Calculated properties

formula & symmetry & method & result \\
\hline
BeZn$_4$Se$_2$Te$_3$ & Cm, No. 8 & evGW0@r²SCAN & calculated smallest direct gap 2.625 eV \\
CdBeZn$_2$S$_4$ & R3m, No. 160 & DFT-PBEsol & hole mass (harmonic mean over directions) 0.514 m_e; shear modulus (Hill average) 30.41 GPa; Young's modulus (Hill average) 80.39 GPa; elastic constant C11 115.5 GPa; elastic constant C12 50.63 GPa \\